* TiFe4Zn (space group F-43m), neutral Ti-on-Fe antisite, 24-atom cell: PBEsol (remark: doubtful) DOS near EF (about ±0.4 eV) 0.836 states/eV per atom, spin polarization near the Fermi level 4.37 %, net spin magnetic moment per cell 18.8 Bohr magnetons, maximum site-projected spin moment 1.620 Bohr magnetons
* MnSb2(111) slab (space group Pa-3), 7.5 Å film: PBEsol DOS near EF (about ±0.4 eV) 0.646 states/eV per atom, spin polarization near the Fermi level -8.76 %, maximum site-projected spin moment 3.402 Bohr magnetons
* CsSnSb (space group P63mc), Sb-site Bi, 1 in 8: PBEsol+D3(BJ) (remark: doubtful: it includes the strain energy of another functional's geometry) substitution energy E_sub 0.20 eV
* Mg5HfAg4 (space group P4/mmm): HSE06 calculated bandgap energy 0.00 eV
* AgSnBi (space group R-3m), (11-20) surface, 9.0 Å film: r2SCAN surface energy σ 0.53 J m⁻²
* BaSn2O3(110) slab (space group C2/c), 10.0 Å film: r2SCAN electron affinity (EA) 3.32 eV
* BeCd2O3 (space group Cmc21): HSE06 a 10.05 Å, length of lattice vector b 5.755 Å, c-axis lattice parameter 5.000 Å, ρ 6.470 g/cm3, mean nearest-neighbour distance 1.832 Å, closest atom–atom distance 1.645 Å
* ordered Hf1.5Zr0.5Rh (space group P4/mmm): LDA DOS near EF (about ±0.4 eV) 0.862 states/eV per atom
* Co2Pt3Ni4 (space group C2/m): PET-OMat-S (machine-learned potential) Voigt–Reuss–Hill shear modulus 88.78 GPa, Hill Young's modulus EH 230.9 GPa, isotropic Poisson ratio (VRH) 0.301, polycrystalline longitudinal sound velocity 4.753 km s⁻¹, shear sound speed (polycrystalline) 2.538 km s⁻¹, Debye temperature (elastic) 363.2 K
* ScCo2BSi(100) slab (space group I4mm), 7.2 Å film: r2SCAN surface energy σ 2.67 J m⁻²
* ZrSHBr (space group R3m): rev-vdW-DF2 hole effective mass (harmonic mean over directions) 1.062 mₑ
* La2CoCuC (space group P4/mmm), Pt substituting for Cu, 1 in 6: r2SCAN substitution energy E_sub -1.99 eV
* Ti8Ir2Ga (space group C2/m): r2SCAN calculated bandgap energy 0.00 eV
* Y2Ge3N4O3(100) slab (space group P-421m), 7.8 Å film: r2SCAN surface energy σ 2.07 J m⁻²
* Ir3Si(101) slab (space group I4/mcm), 8.7 Å film: HSE06 calculated bandgap energy 0.00 eV
* Sr9Al8SnSi18 (space group C2/m), far pair: SOGGA11 (remark: doubtful: it includes the strain energy of another functional's geometry) pair interaction energy E_int (negative values indicate attraction) 0.053 eV